[VASP (PBE)] NV⁻ in 3C-SiC with side C at (+1.2, +2, −2)% strain: zero-field splitting parameter D = 1328 MHz, ZFS parameter E = 548 MHz, contact hyperfine parameter a for ¹³C on site C1 = 41.3 MHz
[VASP (PBE)] NV⁻ in diamond with cap Si+Si and back Si at (−0.8, −0.8, 0)% strain: zero-field splitting parameter D = 2266 MHz, ZFS parameter E = 458 MHz, contact hyperfine parameter a for ¹³C on site C1 = 97.0 MHz, ¹³C dipolar hyperfine coupling b at C1 = 26.6 MHz